{"compound": "CrPd14Ga", "space_group": "P4/mmm", "system": "neutral Pd vacancy (site 2 of 5), 32-atom cell, from the pure elements", "method": "hybrid DFT (HSE06)", "remark": "doubtful: it includes the strain energy of another functional's geometry", "formation energy E_f [eV]": 1.28}
{"compound": "K4Ag2SbBi", "space_group": "Amm2", "system": "neutral bismuth vacancy defect (VBi), 32-atom cell, μ_i = μ_i(pure element)", "method": "DFT (r2SCAN)", "remark": "doubtful", "formation energy E_f [eV]": 2.87}
{"compound": "MgCdZn3O5", "space_group": "Cm", "system": "neutral Zn vacancy (site 2 of 3), 30-atom cell, from the pure elements", "method": "DFT (PBEsol)", "formation energy E_f [eV]": 5.86}
{"compound": "beta-KSiH3", "space_group": "Pnma", "system": "neutral H interstitial, 40-atom cell, from the pure elements", "method": "SevenNet-l3i5 (machine-learned potential)", "formation energy E_f [eV]": -0.30}
{"compound": "Nb2Mo3Si10", "space_group": "Fmmm", "system": "neutral silicon-on-molybdenum antisite (SiMo) (site 1 of 2), 45-atom cell, μ_i = μ_i(pure element)", "method": "PET-MAD-S 1.6 (machine-learned potential)", "formation energy E_f [eV]": 4.33}
{"compound": "NiAsO2", "space_group": "P1", "system": "neutral oxygen vacancy defect (VO) (site 2 of 4), 32-atom cell, μ_i = μ_i(pure element)", "method": "hybrid DFT (HSE06)", "remark": "not the ground state; doubtful: the cell isn't fully relaxed", "formation energy E_f [eV]": 2.39}
{"compound": "LiGaMn2O6", "space_group": "R3", "system": "neutral lithium vacancy defect (VLi), 40-atom cell, μ_i = μ_i(pure element)", "method": "hybrid DFT (HSE06)", "remark": "doubtful: it includes the strain energy of another functional's geometry", "formation energy E_f [eV]": 6.14}
{"compound": "Hg2Zn2OF6", "space_group": "Fd-3m", "system": "neutral mercury-on-zinc antisite (HgZn), 44-atom cell, μ_i = μ_i(pure element)", "method": "DFT (PBEsol)", "formation energy E_f [eV]": 3.48}
{"compound": "In2AlAsSb2", "space_group": "I-4m2", "system": "neutral interstitial indium (In_i), 30-atom cell, μ_i = μ_i(pure element)", "method": "hybrid DFT (HSE06)", "remark": "doubtful: it includes the strain energy of another functional's geometry", "formation energy E_f [eV]": 2.46}
{"compound": "PdCuSn4", "space_group": "Fmmm", "system": "neutral Cu-on-Sn antisite, 24-atom cell, from the pure elements", "method": "DFT (r2SCAN)", "remark": "doubtful", "formation energy E_f [eV]": 0.18}
{"compound": "Zr5AlC2", "space_group": "P-6m2", "system": "neutral Al vacancy, 32-atom cell, from the pure elements", "method": "vdW-DF2", "remark": "doubtful: it includes the strain energy of another functional's geometry", "formation energy E_f [eV]": 2.25}
{"compound": "Hf8C2N3", "space_group": "C2/m", "system": "neutral C vacancy, 26-atom cell, from the pure elements", "method": "r²SCAN+SOC", "remark": "doubtful: it includes the strain energy of another functional's geometry", "formation energy E_f [eV]": 1.87}